DFT results

[DFT-HSE06] monoclinic ZrO2 [P21/c], N on O's site next to Ti on Zr's site, charge +2, spin 1/2, on the O site with 3 Zr at a mean 2.09 Å, about C1 symmetry, nucleus: Zr with 6 O at 2.05 to 2.27 Å and 1 N at 2.37 Å, 2.37 Å from the atom with the most spin (remark: hardly checked against measurements for such a metal; the isotropic part is numerically unsure by about 3 MHz; the isotropic part lacks core polarization): isotropic ⁹¹Zr hyperfine coupling a = 6.56 MHz
[DFT-r2SCAN] monolayer PbSnSSe adopting the SnS structure, with Sn and Se located above Pb and S, polar initial guess, then relaxed (remark: not checked against measurements): valence band maximum relative to the vacuum above = -4.726 eV, conduction band minimum relative to the vacuum above = -3.273 eV
[ωB97X-D3(BJ)] gas-phase conversion of Ga(C₂H₅)₃ to Ga(C₂H₅)₂(CH₃S) via protonolysis by CH₃SH with release of C₂H₆: reaction entropy at 298 K and 1 bar = -13.0 J/(mol K), zero-point contribution to the reaction enthalpy = 9.8 kJ/mol
[DFT-r2SCAN] Pt diffusion along the coincidence interface of Cu(111) with N-terminated TiN(111), matched at 4:3 surface cells, rotated by 30°, TiN strained by -2.4% and -2.4% (remark: this method missed its lab check; an idealized interface): activation energy including any defect formation (along [-101]) = 1.74 eV, activation energy including any defect formation (along [1-21]) = 1.74 eV, activation energy in the easiest direction minus the bulk's = -0.57 eV, activation energy in the easiest direction minus the bulk's, plus the segregation energy = -0.55 eV
[r2SCAN+rVV10] initially bare Au(100), after adsorbing 3.0 F per nm², removal of one surface atom as Au(g), 1.34 nm² cell (remark: not checked against measurements; an upper bound): removal energy (at the easiest site found, with any ligands taken from the surface) = 4.31 eV
[r2SCAN on r2SCAN+rVV10 geometries] clean Si-Co-Si trilayer-terminated CoSi₂(111), surface Co atom (bonded to 7 Si, and to Br and Ti of the adsorbate; 0.3 Å below the adsorbate-free surface's top heavy atom) beside reacted TiBr4 (split into Br3Ti (on Co and Si) and Br (on Co and Si)), 0.91 nm⁻² coverage (remark: other products may be lower): Bader charge of Co (ground state) = -0.75 e, Bader charge of Co (with the core hole, counting its charge) = -0.52 e
[r2SCAN+rVV10] amorphous Ga2O3, reaction Ga-O + NH3 → Ga-NH2 + H-O of one molecule with one Ga-O bond, at one 1.84 Å bond picked as typical, with the attacked Ga bonded to 4 O, and the leaving O to 3 Ga at angles of 114° and 114° to the bond (remark: this method missed its lab check on reaction energies; a learned potential made the glass; other bonds change too; the search is unsure in glasses with a metal; the attacked bond doesn't fully break; includes a lasting rearrangement of the glass): free energy of reaction (each gas at 1 bar, 25 °C) = 1.63 eV, free energy of reaction (each gas at 1 bar, 400 °C) = 2.29 eV, free energy of reaction (each gas at 1 bar, 900 °C) = 3.12 eV
[DFT-r2SCAN] rearranged form of bare monoclinic HfO2(001), then modified (O replaced by 2 Br: 0.9 per nm²), recoil ejection of Br from the surface, kick along the outward normal to the Br atom, which has 3 Br-Hf bonds to the surface and lies 0.69 Å below the highest atom, 1.06 nm² cell at 0 K: mean length of its Br-Hf bonds to the surface (before the kick) = 3.05 Å, Bader charge of the kicked Br (before the kick) = -0.65 e, mean Bader charge of the Hf bonded to it (before the kick) = 2.52 e
[r2SCAN+rVV10] GaMe3 adsorbed on bare rutile GeO2(110), non-dissociative adsorption, θ = 0.93 nm⁻² (remark: not checked against measurements; depends on the slab's thickness; at best metastable, as a reacted form is lower in r2SCAN+rVV10): adsorption energy (negative if bound) = -0.99 eV
[PBEsol on HSE06 geometries] diamond cubic Si [Fd-3m], Ga on Si's site next to interstitial Cr, charge 0, spin 5/2, about C3v symmetry, nucleus: Si with 3 Si at 2.34 to 2.39 Å, 1 Ga at 2.47 Å and 1 Cr at 2.74 Å, 2.74 Å from the atom with the most spin, mean of 3 alike: net spin on the atom (in its Voronoi cell) = 0.077 electrons
[HISS] a Si vacancy with added 4 H near the interface of Si4O5N2 on Si(001), 1.0 Å into the Si from interface 1 (remark: one site in one model; a metastable level in HSE06; the defect moves or rebonds away from this site; the same calculation in HSE06 missed its lab check): transition level above valence band of Si (+2/+1) = 0.59 eV
[r2SCAN+rVV10//rev-vdW-DF2] the reaction ZnI* → Zn* + I* on Cu(111) (remark: the same calculation in rev-vdW-DF2 missed its lab check; an adsorbate has partly split; no saddle was found on the path): energy of the proposed path's top above the adsorbed reactant = 0.00 eV
[r2SCAN+rVV10] single V atom adsorbed on clean orthorhombic NiSi(010) (Pnma axes, b shortest) (remark: this method missed its lab check on metal adatoms; the adatom is metastable, as it's lower once it enters or rearranges the surface; probably depends on the cell's size; functionals disagree on its spin; the thin slab distorts; the surface is metastable, as it has a lower form): adsorption energy from the free atom (negative if bound) = -4.986 eV
[optB88-vdW on rev-vdW-DF2 geometries] bare (100) surface of TiN, ordered monolayer of the amine C4H11N (R-NH2 → RNH2*, R = butyl), molecular coverage 3.74 nm⁻², 1 per periodic cell (remark: not checked against measurements; noisy by about 0.05 eV): work function of the uncoated surface = 3.20 eV
[ωB97M-V//ωB97X-D3(BJ)] the gas-phase dissociative electron attachment e⁻ + Nb(tBu)F4 → NbF4⁻ + tBu (remark: not checked against measurements): thermochemical threshold energy at 0 K = 0.30 eV
[r2SCAN+rVV10] uncovered (0001) face of ruthenium, band of the Si-C stretch of CH3 bonded to Si (the lower in wavenumber of 2 such; one mode per cell) at the reacting site after the step SiMe3* → SiMe2* + Me* (earlier: SiMe3(NMe2) dissociates at its bond to NMe2), cell area 1.0 nm² (remark: not checked against measurements; the product may have lower forms): infrared intensity (per cell, field normal to the surface) = 1.2 km/mol
[TASK] O interstitial near the Al₂O₃/Al₀.₂₅Ga₀.₇₅N(0001) interface, 4.8 Å into the Al0.25Ga0.75N from interface 1, the Ga face, (0001), of Al0.25Ga0.75N against Al2O3, bonded to 2 Al + 2 Ga at charge +2, bonded to 3 Al at charge -2 (remark: one site in one model; a metastable level in HSE06; includes a wider rearrangement of the stack; the defect moves or rebonds away from this site; the same calculation in HSE06 missed its lab check): transition level above valence band of Al0.25Ga0.75N (+2/+1) = 1.02 eV, transition level above valence band of Al0.25Ga0.75N (+1/0) = 0.62 eV, transition level above valence band of Al0.25Ga0.75N (0/-1) = 2.98 eV, transition level above valence band of Al0.25Ga0.75N (-1/-2) = 2.21 eV
[RPBE//rev-vdW-DF2] the reaction cyclo[CH(CH2CH3)CH2CH2CH2CH2]* → cyclo[C(CH2CH3)CH2CH2CH2CH2]* + H* on Rh(100): energy of the transition state relative to the gas-phase reactant = 1.49 eV
[r2SCAN+rVV10] non-polar orthorhombic (Pbcn) Hf0.5Zr0.5O2 with Se on 3.12% of the anion sites, stress-free, one quasi-random Hf16Zr16O62Se2 cell (remark: not checked against measurements): shortest edge of the pseudocubic cell = 5.007 Å, middle edge of the pseudocubic cell = 5.232 Å, longest edge of the pseudocubic cell = 5.709 Å
[DFT-r2SCAN] α-quartz O₂Si, Zr_Si–Hf_Si complex, charge-state-specific ground-state geometry (remark: the pair may not be bound; not checked against measurements): lowest principal value of the elastic dipole (positive if it expands the crystal) (charge 0) = 5.7 eV, middle principal value of the elastic dipole (positive if it expands the crystal) (charge 0) = 6.3 eV, highest principal value of the elastic dipole (positive if it expands the crystal) (charge 0) = 16.2 eV
[r2SCAN+rVV10] In₀.₅Ga₀.₅As(110) slab, initially bare, with Cl surface coverage of 11.0 atoms per square nanometre, reaction HCl(g) → Cl(surface) + 1/2 H2(g), 1.46 nm² surface cell (remark: this method missed its lab check on metals; a rebuilt layer, which a real surface needn't reach; the alloy is an ordered stand-in): mean reaction energy (from zero up to this coverage) = -0.76 eV
[DD-r2SCAN] zincblende AsGa, Irᵢ defect, charge-state-specific ground-state geometry: lowest principal value of the elastic dipole (positive if it expands the crystal) (charge 0) = 6.0 eV, middle principal value of the elastic dipole (positive if it expands the crystal) (charge 0) = 7.9 eV, highest principal value of the elastic dipole (positive if it expands the crystal) (charge 0) = 12.2 eV
[DFT-r2SCAN] tetragonal MoSi₂ [I4/mmm, no. 139], (001) cleavage with O replacing Si atoms at the fracture plane, C11b structure, 2.44 O per nm² or 1 per 4 primitive cells of the plane, neutral cell, cut between atomic planes 1.33 Å apart, with Si outermost on both sides, with O in the crystal before cleaving: Bader charge of O = -1.41 e, shortest O-Si distance = 1.758 Å, expansion normal to the sheet = 0.06 Å
[DFT-PBEsol] cubic Co [Fm-3m, no. 225], loosely packed step along the [11-2] direction on the (111) facet, vicinal (132), 4.9 Å terraces, step height 1 ML, no reconstruction, Co site with CN = 6 for r_cut = 2.94 Å: outward displacement from the bulk site (normal to the vicinal surface) = -0.13 Å, mean change in its bond lengths from the bulk = -2.9 %, centre of its occupied d states (relative to the Fermi level) = -2.06 eV, atomic magnetic moment = 1.89 μB
[DFT-r2SCAN] orthorhombic Ni₂Si [Pnma, no. 62], vacancy-assisted Ir migration, replacing nickel, paired with a nickel vacancy, b the shortest and c the longest axis: Bader charge of Ir (in the lowest state) = -1.73 e, magnetic moment of Ir (in the lowest state) = 0 μB, relaxation volume (in the lowest state) = 1.4 Å³, shortest Ir-Si distance (in the lowest state) = 2.34 Å, shortest Ir-Ni distance (in the lowest state) = 2.63 Å
[r2SCAN molecular dynamics] GaN(0001) at an Cl coverage of 3/4 relative to the outermost Ga atoms, one impact of a neutral 35 eV Ar atom, normally incident, offset 0.1 Å from the centre of the widest interatomic gap at the top, straight-line path 0.89 Å from the Ga 0.1 Å below the top and 0.96 Å from the N 0.7 Å below the top, T_s = 0 K, depth positive into the host from its highest atom, negative above (remark: one trajectory, not a mean): distance from the projectile to its nearest atom (at 33.3 fs) = 1.54 Å, distance from the projectile to its nearest atom (at 65 fs) = 2.28 Å, distance from the projectile to its nearest atom (at 123.8 fs) = 2.67 Å, distance from the projectile to its nearest atom (at 181.5 fs) = 3.43 Å, distance from the projectile to its nearest atom (at 219.3 fs) = 4.12 Å
[RPBE//r2SCAN+rVV10] (0001) LaF₃, ligand transfer F* + HI → I* + HF, which hands I to a top La atom (originally bonded to 9 F), 1.33 nm² surface cell (remark: not checked against measurements; other bonds change too): reaction energy (from the most strongly bound state found to the separated products) = 0.26 eV
[ωB97X-D3(BJ)] gaseous Rh(Me-amd)(SiH2Cl)Cl(CO)2, Me-amd: N,N'-dimethylacetamidinate: dipole moment = 4.32 D
[rev-vdW-DF2] reaction Ir(C2H4)2(acac)* → Ir(CH3C(O)CHC(CH2)O)(C2H4)2* + H* on Ir(100), acac: acetylacetonate (remark: this method missed its lab check; it probably has a faster way to split): activation barrier from the adsorbed reactant = 0.58 eV, energy of the transition state relative to the gas-phase reactant = -3.01 eV
[LC-ωPBE] threefold-coordinated Si atom (two Si neighbors, one O neighbor, one dangling bond) near the substrate interface in Si(001)/SiO₂/HfO₂ model 2, 0.5 Å into the Si from interface 1, the upper (001) face of Si against SiO2, total charge 0, reaction: Si• + NH3 → Si-NH2 + H (remark: one path at one site in one model; the bonds that change differ from those named; the released atom ends up bonded, not free; not checked against measurements): reverse barrier = 1.75 eV
[r2SCAN with semicore states] amorphous In2O3, In atom (bonded to 6 O at 2.11 to 2.29 Å), defect-free, quenched sample 5 (remark: such values missed their lab check, which had only other elements; a learned potential made the glass): quadrupole coupling C_Q of ¹¹⁵In = 162 MHz
[r2SCAN+rVV10//rev-vdW-DF2] reaction Ti(N(CH3)2)3Cp(g) + 6 H2(g) → Ti(s) + 3 HCN(g) + 8 CH4(g) (remark: this method missed its lab check, putting depositions too far uphill): electronic reaction energy = 0.09 eV, reaction free energy with each gas at 1 bar (200 °C) = -2.93 eV, reaction free energy with each gas at 1 bar (300 °C) = -3.63 eV, reaction free energy with each gas at 1 bar (400 °C) = -4.31 eV